First-principles data

We ran PBE+D3(BJ) on a 2D slab of 1T-SnSe2 (number of layers: 4) and found that its mean distance to the nearest neighbour is 2.726 Å, its height between the outermost atoms is 21.25 Å and its mean spacing of the layers is 6.019 Å.

When the (001) surface of CoS2 (space group Pa-3) (5.4 Å thick film) is calculated with GGA-PBEsol, the mean distance to the nearest neighbour is 2.176 Å, the distance between the film's outermost nuclei is 3.976 Å and the shortest distance between two atoms is 2.166 Å.

We ran PBE+D3(BJ) on a 2D slab of Au2WS4 (space group P-42m) (number of layers: 3) and found that its mean distance to the nearest neighbour is 2.328 Å, its height between the outermost atoms is 13.18 Å and its mean spacing of the layers is 5.167 Å.

When a 2D slab of TiSnS2Se2 (space group Pm) (1-layer slab) is calculated with PBE+D3(BJ), the mean distance to the nearest neighbour is 2.506 Å, the height between the outermost atoms is 3.042 Å, the lattice constant a is 3.535 Å and the lattice constant b is 6.447 Å.

We ran GGA-PBEsol on the (110) surface of TiTaRu2 (space group P4/mmm) (4.3 Å thick film) and found that its mean distance to the nearest neighbour is 2.554 Å, its distance between the film's outermost nuclei is 2.171 Å and its shortest distance between two atoms is 2.550 Å.

When the (101) surface of CuO (space group P42/mmc) (5.0 Å thick film) is calculated with GGA-PBEsol, the mean distance to the nearest neighbour is 1.837 Å, the distance between the film's outermost nuclei is 3.490 Å and the shortest distance between two atoms is 1.811 Å.

When the (0001) surface of α-quartz GeO2 (7.7 Å thick film) is calculated with GGA-PBE, the mean distance to the nearest neighbour is 1.784 Å, the distance between the film's outermost nuclei is 5.626 Å and the shortest distance between two atoms is 1.757 Å.

We ran GGA-PBEsol on the (001) surface of Al2SiO5 (space group Cmcm) (9.1 Å film) and found that its mean distance to the nearest neighbour is 1.735 Å, its distance between the film's outermost nuclei is 7.412 Å and its shortest distance between two atoms is 1.606 Å.